First-principles data

When a (100)-oriented anatase TiO₂/SnO₂ superlattice (2 and 2 cation planes in turn, stress-free, space group Pmna, the ideal anatase cell's axes, single domain at 0 K and fixed strain) is calculated with DFT-LDA (remark: the same calculation in r2SCAN+rVV10 missed its lab check), the k value normal to the layers between fields of ±1 MV/cm is 17.5, the induced polarization perpendicular to the layers at E = 1 MV/cm is 1.46 μC/cm2 and the energy-storage density W at E = 1 MV/cm (E ⊥ layers) is 0.73 J/cm³.
When perovskite BaTiO3 with 1 Pb for Ba in 8 formula units (stress-free, space group R3m, pseudocubic axes a ≤ b ≤ c, single domain at 0 K and fixed strain) is calculated with DFT (PBEsol) (remark: the same calculation in r2SCAN+rVV10 missed its lab check; seems to include a switch that may be irreversible; the cell is polar, so this may be a frozen ferroelectric's response), the dielectric constant along c between fields of ±1 MV/cm is 319, the dielectric polarization induced by a c-axis bias of 1 MV/cm of the stiffer polarity is 5.32 μC/cm2, the volumetric energy density stored at a c-axis bias of 1 MV/cm of the stiffer polarity is 2.52 J/cm³, the field-induced polarization at 1 MV/cm along c (softer field polarity) is 50.97 μC/cm2 and the Wst at 1 MV/cm (field along the softer of ±c) is 6.16 J/cm³.